Calculated properties

[r2SCAN+rVV10] orthorhombic AuNdBaSe2S (space group Cmcm): heat of formation = -1.80 eV atom⁻¹
[r2SCAN+rVV10] orthorhombic HgYCsSe3 (space group Cmcm): mean Bader effective charge QB of Cs = 0.81 e, mean Bader effective charge QB of Y = 1.98 e, mean Bader effective charge QB of Hg = 0.23 e, mean Bader effective charge QB of Se = -1.01 e
[DFT-r2SCAN] tetragonal Np2Se5 (space group P42/nmc): calculated Eg = 0.00 eV
[DFT-r2SCAN] monoclinic ordered Rb1.5Li0.5PuO3 (space group C2/m): total magnetic moment per atom = 0.67 Bohr magnetons per atom
[r2SCAN+rVV10] orthorhombic NiNbCs2S4 (space group Fddd): 5p orbital population per Cs atom (occupied states) = 6.0, centre of gravity of the occupied Cs 5p states with respect to the top of the valence band = -8.60 eV, 3d orbital population per Ni atom (occupied states) = 8.6, centre of gravity of the occupied Ni 3d states with respect to the top of the valence band = -1.83 eV, 4d orbital population per Nb atom (occupied states) = 4.0, 3p orbital population per S atom (occupied states) = 4.7
[DFT-r2SCAN] Sr2PtZn3 (space group Fmmm): minimum Pt–Zn interatomic distance = 2.53 angstrom, minimum Sr–Pt interatomic distance = 3.27 angstrom, minimum Sr–Zn interatomic distance = 3.30 angstrom
[DFT-HSE06] UTeF (space group P-6m2): calculated Eg = 0.34 eV
[DFT-r2SCAN] orthorhombic GaRhGe2 (space group Cmcm): imaginary part of the dielectric constant due to interband transitions at 3 eV = 20, imaginary part of the dielectric constant due to interband transitions at 5 eV = 14
[r2SCAN+rVV10] cubic LuRbCs2Cl6 (space group Fm-3m): electron DOS effective mass = 0.42 m0, Nc at room temperature = 6.9e+18 cm⁻³, CB1–CB2 separation = 0.24 eV, hole mass = 3.7 m0, mh* (DOS) = 12 m0, hole effective density of states (Nv) at room temperature = 1e+21 cm⁻³
[DFT-r2SCAN] monoclinic IrMn3Zr4 (space group P2/m): (ρλ)_max (worst transport axis) = 33.5 ×10⁻¹⁶ Ω m²
[r2SCAN+U] rhombohedral Co5CuO8 (space group R-3m): valence-band separation Ev1 − Ev2 within the VBM spin channel = 0.00 eV
[DFT-r2SCAN] monoclinic SrBiB2O6 (space group C2/c): avg. Bader vol. (Sr) = 17.0 Å^3, avg. Bader vol. (Bi) = 16.1 Å^3, avg. Bader vol. (B) = 1.7 Å^3, avg. Bader vol. (O) = 16.0 Å^3
[DFT-r2SCAN] tetragonal AlPd5Sb (space group P4/mmm): L* value = 86, a* (CIELAB colour) = 0.00, color parameter b* = 6, C*ab = 6
[DFT-r2SCAN] orthorhombic Pd4Hf3Si4 (space group Immm): density of states at the Fermi energy including spin-orbit interaction = 0.18 per eV per atom
[DFT-r2SCAN] trigonal Ga2Pt3PdLa2 (space group P3m1): volume per atom = 20.7 Å³ per atom
[DFT-r2SCAN] cubic GaRhRuSi (space group F-43m): mean Bader effective charge QB of Ru = -0.63 e, mean Bader effective charge QB of Rh = -0.72 e, mean Bader effective charge QB of Ga = 0.69 e, mean Bader effective charge QB of Si = 0.66 e
[DFT-r2SCAN] orthorhombic RhPt2Sb (space group Cmmm): DOS at the Fermi level = 0.32 per eV per atom
[r2SCAN+rVV10] Au2SiTe3 (space group Imm2): optical dielectric constant (real part, 633 nm) = 8.2, imaginary part of the dielectric function at 633 nm = 10
[r2SCAN+rVV10] monoclinic TiInCoTe3 (space group P21/m): electron effective mass along b = 1.4 m0, electron effective mass at 4° from the a axis = 2.1 m0, effective electron mass at 4° to the ab-plane normal = 8.2 m0
[DFT-r2SCAN] tetragonal ordered HfPtCuIn0.5Al0.5 (space group P-4m2): unscreened intraband plasma energy = 3.32 eV, minimum unscreened plasma energy over polarizations = 3.13 eV, position of the lowest plasmon resonance = 14.07 eV, Q_LSP (−ε′/ε″) at 633 nm = 0.18, solar-weighted absorptance of an optically thick sample = 49 %, luminous transmittance T_lum for a 10 nm thin film = 34 %
[DFT-r2SCAN] cubic BiNi6La12 (space group Im-3): bare plasma frequency ωpl = 1.94 eV, Fermi-surface rms average of vF = 1.81 ×10⁵ m/s, product of resistivity and mean free path = 26.7 ×10⁻¹⁶ Ω m²
[DFT-HSE06] monoclinic YbPb2SbO6 (space group C2/m): calculated Eg = 3.41 eV
[DFT-r2SCAN] rhombohedral Ga2CuMgSc4 (space group R-3m): avg. Bader vol. (Sc) = 12.8 Å^3, avg. Bader vol. (Mg) = 8.7 Å^3, avg. Bader vol. (Cu) = 23.9 Å^3, avg. Bader vol. (Ga) = 34.0 Å^3
[r2SCAN+rVV10] triclinic C10H12FeN6O2PdS4 (space group P-1): C44 = 18.7 GPa, C55 = 3.6 GPa, C66 = 7.1 GPa, C14 = -0.2 GPa, C15 = -2.6 GPa, C16 = -0.2 GPa